At the DD-PBE0 on HSE06 geometries level, La on Hf's site next to Y on Zr's site in HfZrO4 in Pc (polar orthorhombic phase, Hf and Zr in alternate (001) planes, charge -1, spin 1/2, about C1 symmetry, nucleus: Hf with 7 O at 2.02 to 2.22 Å, 2.2 Å from the atom with the most spin) (remark: this charge is never the stable one; the defect's images may have set the spin's place) shows a site spin magnetisation (Voronoi-cell integration) of -0.017 electrons.